First-principles data

With PET-OMat-S (machine-learned potential), we obtain for Hf3 Rh4 Ta1 [Cm] an energy of formation of -0.75 eV per atom.